Calculated properties

crystal  symmetry  functional  remark  conduction-band effective mass [m_0]
Ba2Ca2HfTi3O12  P-4  PBE+U  doubtful  0.83